| Formula | Case | Theory | Remark | Harmonic frequency of the defect's highest localized mode with the host clamped [cm-1] | Bader effective charge of that F [e] |
|---|---|---|---|---|---|
| F_i defect in amorphous In-Ga oxide, cation ratio In:Ga = 2:1 | charge -1, as a fluoride ion, with F bonded to Ga at 2.11 Å, In at 2.16 Å, In at 2.22 Å | r2SCAN | a learned potential made the glass | 447 | -0.81 |